Calculated properties

Within PBEsol ΔSCF on r²SCAN+rVV10 geometries, a C atom (in a molecule with no bond to the surface; bonded to N and 3 C; one of 2 alike) of intact adsorbed W(NtBu)2(NMe2)2 on (101) surface of α-cristobalite SiO₂ bearing 2.4 trimethylsiloxy and 2.4 OH groups per square nanometer (coverage 0.61 per nm²) (remark: not checked against measurements; one of several forms of this termination) is found to have a core-level C 1s binding-energy shift (relative to C bonded to N and 3 C in gaseous W(NtBu)2(NMe2)2) of -0.61 eV.